Simulation summary

When the strontium–hydrogen complex (Sr_{Hf}–H_{i}) in baddeleyite-type HfO2 (charge 0, spin 1/2, about C1 symmetry, nucleus: Sr with 7 O at 2.30 to 2.49 Å and 1 H at 2.75 Å, part of the defect, 2.36 Å from the atom with the most spin) is calculated with PBEsol on HSE06 geometries (remark: this charge is never the stable one; the isotropic part lacks core polarization), the isotropic ⁸⁷Sr hyperfine coupling constant is -14.7 MHz and the axial part (A∥ − A_iso)/2 of the ⁸⁷Sr hyperfine interaction is -6.04 MHz.